First-principles data

PBE0-D3(BJ) run on the gas-phase reaction AsH2(NEt2) → AsH + HNEt2 finished: magnitude of the imaginary vibrational frequency at the first-order saddle point = 1489 cm-1, As···H separation in the TS structure for the bond undergoing scission = 1.634 Å, As···N separation in the TS structure for the bond undergoing scission = 2.029 Å, d(N-H) of the forming bond in the transition state = 1.405 Å
a collision-limit estimate on r2SCAN-D4//PBE0-D3(BJ) run on the gas-phase reaction BiCl2I → BiCl2 + I (remark: not checked against measurements) finished: upper bound on log10(k∞/s⁻¹) at 200 °C = -5.3, upper bound on log10(k∞/s⁻¹) at 300 °C = -1.5, upper bound on log10(k∞/s⁻¹) at 400 °C = 1.1
r2SCAN run on non-crystalline In–Ga–Zn oxide with [In]:[Ga]:[Zn] = 5:1:3, O atom (neighbours Zn at 2.04 Å (which has 4 O), Zn at 2.05 Å (4 O), In at 2.11 Å (5 O), In at 2.16 Å (5 O); 2.51 Å from the defect) at an O vacancy holding two H (charge 0; as two H on metals; the missing O was bonded to 3 In and 1 Zn; nearest metals In at 2.0 Å, In at 2.5 Å, Zn at 2.5 Å, In at 2.7 Å and In at 2.8 Å) (remark: such values missed their lab check; a learned potential made the glass; includes a lasting rearrangement of the glass) finished: ¹⁷O quadrupolar coupling constant C_Q = 1.94 MHz, electric field gradient asymmetry parameter = 0.31
DD-r2SCAN run on wurtzite GaN [P63mc], interstitial Pt, net spin 1 μB at charge +1 and 0 μB at charge 0 finished: configuration coordinate displacement ΔQ for the +1/0 transition = 3.20 amu^½ Å, largest atom displacement on changing charge state, +1/0 = 0.20 Å
rev-vdW-DF2 run on monolayer MoS2 on a polar monolayer of CuGaP2Se6, 2×2 on 1×1 cells, the polar layer strained to fit, the polar layer's dipole towards MoS2, which lies on its side with the Cu (remark: not checked against measurements) finished: interlayer binding energy = 19.23 meV/Å^2, interlayer separation measured between the facing planes of atoms = 3.290 Å, out-of-plane electrostatic potential difference Δφ, vacuum above minus below = 0.164 V
B2GP-PLYP-D3(BJ)//ωB97X-D3(BJ) run on the gas-phase ion-pair formation e⁻ + B(O)Me → BO⁻ + CH3⁺ + e⁻ (remark: not checked against measurements) finished: thermodynamic threshold (T = 0 K) = 12.17 eV
RPBE run on Σ7 (111) twist grain boundary in fcc Cu (remark: the same calculation in r2SCAN missed its lab check) finished: specific grain boundary energy = 0.334 J/m^2
DD-r2SCAN run on 4H-carborundum [No. 186], phosphorus interstitial, lowest-energy state along the hop path (remark: a rival form or path lies close; not checked against measurements) finished: relaxation volume at charge -1, Fermi level at the top of the valence band = 23.1 Å3, charge-state -1 relaxation volume, Fermi level pinned to the conduction band edge = 22.6 Å3
LDA run on rutile-phase TiO2 doped substitutionally with 1 Al in place of Ti and interstitially with 1 H per 8 formula units, (110) layer lattice-matched by strain to SnO2, lowest in energy of the arrangements tried, space group P1, parent rutile cell axes with a ≤ b (remark: not checked against measurements; the cell is polar, so this may be a frozen ferroelectric's response; undoped rutile TiO2 comes out much too soft; includes local shifts around the defects) finished: polarization estimated from nominal ionic charges = 21.4 μC/cm2
PBE0-D3(BJ)/SMD//B3LYP-D4 with no outer waters run on the aqueous conversion of [Al(C3H6NO3)(H2O)4]²⁺ (octahedral, singlet, ligand bound by 1 amine N and 1 carboxyl O, protonated at alcohol O) to [Al(C3H7NO3)(OH)(H2O)4]²⁺ (octahedral, singlet, ligand bound by 1 carboxyl O, protonated at alcohol O and amine N), balanced by liquid water; ligand, in any protonation state: L-serinate (remark: not checked against measurements) finished: change in standard Gibbs free energy at 25 °C = 9.4 kJ/mol
PBEsol on HSE06 geometries run on alpha-quartz silicon dioxide [No. 154], hydrogen–boron defect pair (H_i–B_Si), charge +1, spin 1/2, about C1 symmetry, nucleus: Si with 4 O at 1.59 to 1.71 Å, 1.71 Å from the atom with the most spin (remark: HSE06, which gave the structure, may spread the hole too far; the isotropic part lacks core polarization) finished: ²⁹Si a_iso = 16.7 MHz, anisotropic HF interaction constant b for ²⁹Si (defined by A∥ = a + 2b) = -0.35 MHz
B2GP-PLYP-D3(BJ)//ωB97X-D3(BJ) run on gaseous Co(SiH3)⁺, quartet, cation of: (silyl)cobalt (remark: the doublet is spin-contaminated, so the true gap may differ much) finished: ΔEel(quartet → doublet) = 0.17 eV
r2SCAN run on low-density amorphous InGaZnO4 (4.75 g/cm³), Ga atom (bonded to 4 O; 2.05 Å from the defect) at an O vacancy (charge 0; the missing O was bonded to 2 Ga and 1 Zn; nearest metals Ga at 2.1 Å, Ga at 2.4 Å, Zn at 2.6 Å, In at 3.6 Å and In at 3.6 Å) (remark: such values missed their lab check; a learned potential made the glass) finished: ⁷¹Ga quadrupole coupling constant (C_Q) = -16.5 MHz, electric field gradient asymmetry parameter = 0.73
r2SCAN+rVV10 run on V_O defect in the interface region of a-ZrO2 on a-SiO2, 0.3 Å into the amorphous ZrO2 from interface 1, total charge 0, reaction: the O vacancy + H2 → 2 H on its cations (remark: one path at one site in one model; the H2 is bound to the site; may include a change elsewhere in the stack; the reactants have a lower arrangement; not checked against measurements) finished: barrier for the forward reaction = 0.12 eV, ΔE_rxn = -1.16 eV
DD-RSH-CAM run on ordered Ge0.25Si0.75 [No. 115], aluminum at the silicon position, ordered alloy, Wyckoff 2g, site coordination 2 Si + 2 Ge, d_avg = 2.38 Å (remark: this method missed its lab check) finished: highest stable charge state = 0.00 e, minimum stable charge q_min = -1 e
r2SCAN+rVV10//rev-vdW-DF2 run on HCHO adsorbed on Si-terminated HfSi(210) (axes b < c < a) (remark: the same calculation in rev-vdW-DF2 missed its lab check on binding energies) finished: free energy of adsorption with harmonic vibrational contributions at 200 °C and 10 Pa = -0.79 eV, free energy of adsorption with harmonic vibrational contributions at 300 °C and 10 Pa = -0.53 eV, free energy of adsorption with harmonic vibrational contributions at 400 °C and 10 Pa = -0.28 eV